First-principles data

crystal  space group  functional  result
PtRhO4  No. 109  HSE06  theoretical spin-resolved band gap (one channel) 1.20 eV
Sr3Pt2Sn4  No. 12  r2SCAN  average imaginary part of the interband relative permittivity (800–2500 nm) 28
Y2AuGa8  P4/mmm  r2SCAN  Drude plasma energy ħΩ_p 5.12 eV; √⟨v_F²⟩ 7.63 ×10⁵ m/s; resistivity–mean free path product (ρλ) 15.2 ×10⁻¹⁶ Ω m²; lowest Drude plasma frequency 3.87 eV; maximum plasma frequency 5.64 eV; electrical resistivity times electron mean free path (ρ·λ) for transport along the best axis 12.9 ×10⁻¹⁶ Ω m²
Ca12P6N  No. 148  r2SCAN+rVV10  3p-projected electron count per P site in the occupied bands 4.9; P 3p-band center vs. EF (occupied states) -2.93 eV; 2p-projected electron count per N site in the occupied bands 4.9; N 2p-band center vs. EF (occupied states) -3.06 eV